DFT-PBEsol predicts that Sr4ZnCd intermetallic [P4/nmm] (with the lattice vectors of Ba4ZnCd) has a calculated electronic band gap of 0.00 eV. HSE03+SOC predicts that Y2Ag2MgGa2 intermetallic [P1] (chemically ordered, Cm) has a calculated electronic band gap of 0.00 eV. DFT-PBEsol gives Ge1 Si3 Sn4 [P3m1] (1 GPa) a calculated electronic band gap of 0.00 eV. r2SCAN+D3(BJ) gives Ga1 In3 S1 Se3 [Cm] ((100) plane strained biaxially by +1%) a calculated electronic band gap of 0.80 eV.